First-principles data

* ErPtIn (P6̄2m, #189): DFT-r2SCAN formation enthalpy -1.1 eV atom⁻¹
* (210) ZrRhGa surface (Pnma, #62): PET-MAD, on structures that it relaxed and DFT didn't (remark: on (210), nearest to Ga and Zr) MLIP energy of adjacent coadsorbed N₂ fragments (MLIP-relaxed structures) -0.47 eV
* B-doped Si (10^20.42 cm⁻³) grown at 1200 °C: HSE (25% exact exchange in Si, 33% in Ge) acceptor level measured from the valence-band edge 0.0283 eV
* CCH|Si1Ge3Si1|H at +2.1% strain with 4×10¹² holes per cm²: DFT-r2SCAN Stark shift of Eg -34 meV, gate bias voltage 0.914 V, capacitive effective thickness 2.24 nm
* silicon(IV) sulfide (SiS₂) (C2, #5): DFT-r2SCAN formation enthalpy -0.7 eV atom⁻¹ [expt.: SiS2 (Ibam): formation enthalpy -250.6 kJ/mol (298 K)]
* TlInO₂Br₂ (P2/c, #13): r2SCAN+rVV10 ρ_calc 6.42 g/cm3, E_compound − E_competing phases 51 meV per atom, E_coh per atom 3.40 eV atom⁻¹
* W₃TcGeAs₅ (Cm, #8): DFT-r2SCAN ρ_calc 10.55 g/cm3, E_compound − E_competing phases -8 meV per atom, E_coh per atom 4.99 eV atom⁻¹, DOS at EF 0.17 per eV per atom
* Ba2ZnAsN (P-1): DFT-r2SCAN volume 26 A^3/atom